At the LAK on r2SCAN geometries level, an O atom (bonded to 2 In and 1 Ga at 1.89 to 2.20 Å) in reduced-density amorphous InGaZnO₄ (ρ = 5.53 g cm⁻³) (defect-free quenched configuration #1) (remark: such values missed their lab check; a learned potential made the glass) shows a C_Q(¹⁷O) of 5.01 MHz.